DFT results

| crystal | symmetry | system | functional | result |
|---|---|---|---|---|
| Ti4WCu3 | P4/mmm | -4.5% biaxial strain in the (100) plane, other dimensions held | DFT-PBEsol | DOS near EF (about ±0.2 eV) 1.060 states/eV per atom; spin polarization ratio near the Fermi energy -1.90 %; highest spin moment of any atom 0.406 μ_B; elastic strain energy 68.89 meV per atom; ⟨σ∥⟩ (tension positive) -17.42 GPa |
| KFe2S2 | I4/mmm | - | hybrid DFT (HSE06) | DOS near EF (about ±0.2 eV) 0.222 states/eV per atom |
| InAs | P63/mmc | - | hybrid DFT (HSE06) | DOS near EF (about ±0.2 eV) 0.290 states/eV per atom; mean Fermi velocity ⟨vF⟩ 8.864 10⁵ m/s |
| WCr4 | I4/m | - | BEEF-vdW | DOS near EF (about ±0.2 eV) 0.708 states/eV per atom |